Calculated properties

v2-sregTM gives ErPdAsP in P4/nmm a density of states within about 0.4 eV of the Fermi level of 1.004 states/eV per atom, a spin polarisation near the Fermi level of -35.16 % and a largest spin moment on one atom of 2.773 μB.

HSE06 gives hexagonal CeCo₃B₂ in P6/mmm a density of states within about 0.4 eV of the Fermi level of 0.353 states/eV per atom.

r2SCAN gives B substituting for C (site 2 of 7) in Sn2Si6C7Ge in Cm (1 in 14) a density of states within about 0.4 eV of the Fermi level of 0.026 states/eV per atom.

vdW-DF3-opt1 gives orthorhombic V₈Au₂AlSiB₄ in Imm2 a density of states within about 0.4 eV of the Fermi level of 0.559 states/eV per atom.